First-principles data

| Crystal | Space group | System | Theory | Result |
|---|---|---|---|---|
| α-alumina | R3̄c | pair made of a Zr dopant on an Al site and a Mg dopant on an Al site, q = +1, S = 1/2, approximately C1 symmetry | r2SCAN on HSE06 geometries | spin population summed over all Al atoms -0.02 electrons; spin population summed over all Mg atoms 0.00 electrons; spin population summed over all O atoms 1.02 electrons; spin population summed over all Zr atoms 0.00 electrons |
| wurtzite AlN | P63mc | vanadium (V, which isn't a vacancy) on Al's site, charge -1, spin 3/2, about C1 symmetry | PBEsol on HSE06 geometries | spin population summed over all Al atoms 0.28 electrons; spin population summed over all N atoms 0.33 electrons; spin population summed over all V atoms 2.40 electrons |